DFT results

1. OH⁻ + GaCl fragmentation channel of gas-phase GaCl(OH)⁻: ωB97M-V//ωB97X-D3(BJ) (remark: not checked against measurements) dissociation energy at 0 K 2.99 eV
2. rutile-type TiO₂ with 2 substitutional La on the Ti sublattice and 1 vacancy on the O sublattice per 8-formula-unit cell, (110) layer lattice-matched by strain to SnO₂, lowest in energy of the arrangements tried, space group P1, parent rutile cell axes with a ≤ b, single domain under constant strain at 0 K: GGA-PBEsol (remark: the same calculation in r2SCAN+rVV10 missed its lab check; the rutile cell is probably only metastable; the rutile cell is partly reconstructed; functionals disagree on how polar it is; for one orientation of the dopants; undoped rutile TiO2 comes out much too soft) large-signal ε_r (E ⊥ film plane, ±1 MV/cm) 15.2, induced out-of-plane polarisation at a field of 1 MV/cm, in the stiffer sense 1.24 μC/cm², capacitive energy density at 1 MV/cm (E ⊥ film plane, stiffer bias direction) 0.62 J/cm³
3. MoOCl₂* → MoCl₂* + O* on Mo(321): harmonic transition-state theory on optB88-vdW//rev-vdW-DF2 (remark: the same calculation in rev-vdW-DF2 missed its lab check on barriers) log10(k_f/s⁻¹) at 200 °C 9.3, log10(k_f/s⁻¹) at 300 °C 10.0, log10(k_f/s⁻¹) at 400 °C 10.4, log10 of the reverse rate constant in s⁻¹ at 300 °C, per site at unit coverages 5.5
4. neutral He atom interacting with a neutral Mn atom in vacuum, pair energy minus the sum of the isolated-atom energies, lowest state found: scalar-relativistic LDA (remark: not checked against measurements) potential energy of interaction with the atoms 3.25 Å apart 0.002 eV
5. charge-compensated Ba-doped tetragonal ZrO₂ (P42/nmc) with Ba on 3.12% of cation sites and vacancies on 1.56% of O sites, coherent with the (001) plane of the polar phase at 0% biaxial strain, in its own most stable orientation, one SQS supercell (Zr₃₁BaO₆₃): GGA-PBEsol (remark: not checked against measurements; the tetragonal cell is distorted, and is tetragonal only on average; the atoms moved further after the cell was relaxed, which leaves some stress) shortest pseudocubic lattice parameter 5.052 Å, intermediate-length cell edge in the pseudocubic setting 5.097 Å, largest of the three pseudocubic cell lengths 5.276 Å
6. the reaction Ru(EtCp)(dmpd)* + H* → Ru(dmpd)* + EtCpH* on Ru(0001), EtCpH: 1-ethylcyclopentadiene, dmpd: 2,4-dimethylpentadienyl: RPBE//rev-vdW-DF2 (remark: an adsorbed state has a lower form, perhaps behind a barrier; the path may rise further; only an estimate, as no saddle converged) energy barrier measured from the isolated adsorbed reactants 1.42 eV
7. amorphous In-Zn-O with In:Zn = 1:3, O vacancy (charge +1; the missing O was bonded to 2 In and 2 Zn; nearest metals In at 1.8 Å, Zn at 2.3 Å, In at 2.6 Å, Zn at 3.2 Å and Zn at 3.3 Å): r²SCAN (remark: not checked against measurements; a learned potential made the glass; it may ionize in a larger cell; this form is never the stable one in HSE06) second-moment width √M_2 of the full In, Ga and H ESR hyperfine envelope 410.9 mT, residual In, Ga and H hyperfine-induced ESR width without the dominant nucleus (SD of the full spectrum about its centre) 17.2 mT, unpaired-spin participation ratio relative to the cell size (about 150 atoms) 0.051
8. amorphous SiO2 with 4.1 OH per nm², carrying the product of O-H* + Ru(C6H6)(chd) → O-Ru(C6H6)(chd·H)*, reaction Ru(C6H6)(chd·H)* + H2 → RuH(C6H6)(chd·H)* + H* (with that H on an atom that held the fragment, and then RuC12H16 leaves to the gas), cell footprint 1.45 nm²: ωB97M-V//r2SCAN+rVV10 (remark: not checked against measurements; one patch of a glass that a learned potential made; the precursor's own reaction is doubtful; the reference surface relaxed to a lower form; the slab has a lower form) E(adsorbed products) − E(separated reactants) -0.09 eV, E(separated products) − E(separated reactants) 1.22 eV, energy of desorption of the volatile product 1.32 eV